When Cd2PbGeP4 (I-4) is calculated with DFT-PBEsol, the E_form is 0.0 eV/atom.
We ran WC on TaVWSi6 (Fmm2) (remark: doubtful: it includes the strain energy of another functional's geometry) and found that its E_form is -0.5 eV/atom.
We ran DFT-r2SCAN on La2Ru2Al (C2/c) and found that its E_form is -0.4 eV/atom.
When Pt5Ga3 (Pbam) is calculated with PET-OMat-S (machine-learned potential), the E_form is -0.6 eV/atom.
When Ti3AlO (Cmcm) is calculated with DFT-HSE06 (remark: doubtful: it includes the strain energy of another functional's geometry), the E_form is -1.3 eV/atom.
We ran vdW-DF-cx on Li3Ag4Au4 (Cm) (remark: doubtful: it includes the strain energy of another functional's geometry) and found that its E_form is -0.2 eV/atom.
We ran DFT-PBEsol on CaRh2Ge2 (P4/nmm) and found that its E_form is -0.8 eV/atom.
When Ti2Nb4Ni9 (Cm) is calculated with r2SCAN+rVV10, the E_form is -0.2 eV/atom.
We ran DFT (LDA) on Pb2Sn6Se7S (Cm) (remark: doubtful: it includes the strain energy of another functional's geometry) and found that its E_form is -0.5 eV/atom.
We ran PET-OMAD-S+D3(BJ) (machine-learned potential) on Ca3Mg6Sb2PAs3 (P31m) and found that its E_form is -0.9 eV/atom.
When LaCuO3 (P21/c) is calculated with DFT-HSE06, the E_form is -1.9 eV/atom.
We ran SCAN on hexagonal gallium(III) sulfide (remark: doubtful: it includes the strain energy of another functional's geometry) and found that its E_form is -0.8 eV/atom. Experimentally, Ga2S3 (Cc) has a formation enthalpy of -516.3 kJ/mol, or -1.07 eV/atom (298 K).
When AgCuO2 (P21/c) is calculated with PBEsol+D3 (remark: doubtful: it includes the strain energy of another functional's geometry), the E_form is -0.5 eV/atom.
We ran DFT-HSE06 on Sr5N2S2 (C2/m) and found that its E_form is -1.2 eV/atom.
When HgSb2Se2Cl2 (C2/m) is calculated with DFT-HSE06, the E_form is -0.4 eV/atom.
When KCl2 (C2/m) is calculated with MACE-MPA-0 (machine-learned potential), the E_form is -1.5 eV/atom.
We ran r2SCAN-L on Ag2SbTe2Se (Cmc21) (remark: doubtful: it includes the strain energy of another functional's geometry) and found that its E_form is 0.0 eV/atom.
We ran DFT-HSE06 on LaRhGe (C2/m) (remark: doubtful: it includes the strain energy of another functional's geometry) and found that its E_form is -1.0 eV/atom.
When VGe2O6 (C2/c) is calculated with DFT-HSE06 (remark: doubtful: it includes the strain energy of another functional's geometry), the E_form is -1.9 eV/atom.
When Sr4Mg5La (P4/mmm) is calculated with DFT-HSE06 (remark: doubtful: it includes the strain energy of another functional's geometry), the E_form is -0.1 eV/atom.
We ran DFT-PBEsol on Nb3Co4Ge4 (Immm) and found that its E_form is -0.4 eV/atom.
When ordered K1.5Na1.5Bi (P3m1) is calculated with DFT-HSE06, the E_form is -0.4 eV/atom.
We ran DFT-HSE06 on Sc5AgSe6S2 (R3m) and found that its E_form is -1.8 eV/atom.
When Ir5Co4 (I4/mmm) is calculated with SOGGA (remark: not the ground state; doubtful: it includes the strain energy of another functional's geometry), the E_form is 0.1 eV/atom.
When BeHgZn3Te5 (Imm2) is calculated with N12 (remark: doubtful: it includes the strain energy of another functional's geometry), the E_form is -0.3 eV/atom.
We ran r2SCAN+SOC on Sr2AuN (R-3m) (remark: doubtful: it includes the strain energy of another functional's geometry) and found that its E_form is -0.7 eV/atom.
When InAlGa3P3As2 (Cm) is calculated with DFT-r2SCAN, the E_form is -0.5 eV/atom.
When Ir4PtAl5 (P4/mmm) is calculated with r2SCAN+SOC (remark: doubtful: it includes the strain energy of another functional's geometry), the E_form is -1.0 eV/atom.
We ran DFT-HSE06 on Y3Sb2Te (P-3m1) (remark: doubtful: it includes the strain energy of another functional's geometry) and found that its E_form is -1.5 eV/atom.
We ran PET-OMAD-S+D3(BJ) (machine-learned potential) on GeAsSe (C2/m) and found that its E_form is -0.1 eV/atom.
We ran DFT-PBEsol on LuAu3 (Pmmn) and found that its E_form is -0.7 eV/atom.
We ran DFT-HSE06 on Ti15In6BiAs2 (Fmmm) (remark: doubtful: it includes the strain energy of another functional's geometry) and found that its E_form is -0.3 eV/atom.